Computed values

compound & system & functional & remark & total electron impact ionisation cross-section at 10 eV [Å²] & total electron impact ionisation cross-section at 12 eV [Å²] & total electron impact ionisation cross-section at 15 eV [Å²] & total electron impact ionisation cross-section at 20 eV [Å²] & total electron impact ionisation cross-section at 30 eV [Å²] & total electron impact ionisation cross-section at 50 eV [Å²] \\
\hline
gaseous Zr(OMe)4(NH3) & name: amminetetramethoxozirconium & binary-encounter-Bethe (BEB) theory on Hartree-Fock orbitals with an ωB97M-V threshold & not checked against measurements; Hartree-Fock's electronic state may differ from DFT's & 0.234 & 1.02 & 3.08 & 7.80 & 15.6 & 22.7 \\
gaseous GeH(NH2) & name: amidohydridogermanium & binary-encounter-Bethe (BEB) theory on Hartree-Fock orbitals with an ωB97M-V threshold & not checked against measurements & 0.237 & 0.823 & 1.88 & 3.39 & 5.37 & 6.66 \\